{"formula": "atomic silicon incorporated interstitially just below the (110)-oriented Rh surface", "case": "Si areal density 1.6 nm⁻², energetically preferred site between 2.15 and 4.3 Å deep", "xc": "RPBE on rescaled rev-vdW-DF2 geometries", "remark": "the same calculation in rev-vdW-DF2 missed its lab check on pure metals; metastable, as a structure with a displaced host atom lies over 1 eV lower", "absorption energy (Si taken from solid Si, negative if exothermic) [eV]": 1.46, "energy relative to Si on the surface [eV]": 3.25}
{"formula": "interstitially dissolved B in the subsurface region of RuAl(110) terminated by Al and Ru", "case": "B areal density 1.3 nm⁻², energetically preferred site between 2.15 and 4.3 Å deep", "xc": "r2SCAN+rVV10 on rescaled rev-vdW-DF2 geometries", "remark": "the same calculation in rev-vdW-DF2 missed its lab check on pure metals; the slab may have a lower magnetic state", "absorption energy (B taken from gaseous BH3 minus 3/2 H2, negative if exothermic) [eV]": -0.25, "energy relative to B on the surface [eV]": 1.10}